Computed values

Al5C3N (P63/mmc, no. 194), electron transport
functional: HSE06 with spin–orbit coupling
S at carrier concentration 1e+18 cm⁻³ and T = 600 K: -564 μV/K
S at carrier concentration 1e+19 cm⁻³ and T = 600 K: -367 μV/K
S at carrier concentration 1e+20 cm⁻³ and T = 600 K: -183 μV/K

PtSiSb (Pbca), electrons
functional: r²SCAN with spin–orbit coupling
remark: The undoped crystal's own electrons and holes change the coefficient by 10 μV/K or more up to 10¹⁸ per cm³ at 300 K, up to 10²⁰ at 600 K and up to 10²⁰ at 900 K, and the second set's often at heavier doping and lower temperature too. Those values, of which some even have their sign reversed, hang on the gap, and on giving electrons and holes the same relaxation time. HSE06 gives these bands a gap of 0.40 eV
S at carrier concentration 1e+19 cm⁻³ and T = 600 K: 2 μV/K